DFT results

Crystal & Space group & Functional & Result \\
\hline
VRh & Cmmm, No. 65 & r²SCAN & surface energy of the lowest termination of the easiest face 2.38 J/m²; work function of the lowest termination of the easiest face 4.94 eV \\
Gd2Mg3Cd & P63/mmc & r²SCAN & surface energy of the lowest termination of the easiest face 0.87 J/m² \\
Cu$_4$Ag$_3$ & I4/mmm, No. 139 & r²SCAN & surface energy of the lowest termination of the easiest face 1.01 J/m²; work function of the lowest termination of the easiest face 4.20 eV \\
ZrTi$_2$C$_2$ & R-3m, No. 166 & r²SCAN & surface energy of the lowest termination of the easiest face 1.70 J/m²; work function of the lowest termination of the easiest face 4.49 eV \\